K2TlPO4 in Imm2, no. 44
functional: DD-r²SCANH
calculated VBM–CBM gap: 6.67 eV

lanthanum nickel antimonide LaNiSb in P6_3/mmc, no. 194
functional: HSE06
calculated VBM–CBM gap: 0.00 eV

CdP2 in Pna21, -1.2% biaxial strain in the (001) plane
functional: mBJ
calculated VBM–CBM gap: 2.05 eV
experiment: unstrained CdP2 (phase not stated): band gap = 1.93 eV (approximate)

Ti-Zn-Ga compound Ti2ZnGa in I4/mmm, no. 139
functional: HSE06
calculated VBM–CBM gap: 0.00 eV

barium tin oxide Ba2Sn3O8 in C2/m, no. 12, ε_biax = -0.75% in the (001) plane
functional: HISS
calculated VBM–CBM gap: 4.95 eV

Ti6AlSiC4 in P-6m2, no. 187
functional: vdW-DF2
calculated VBM–CBM gap: 0.00 eV

potassium zinc antimonide K4ZnSb2 in R-3m, no. 166
functional: rev-vdW-DF2+U
calculated VBM–CBM gap: 0.83 eV

Mg2SO in Cmmm, +5.4% shear strain between [010] and [100]
functional: HSE06
calculated VBM–CBM gap: 3.32 eV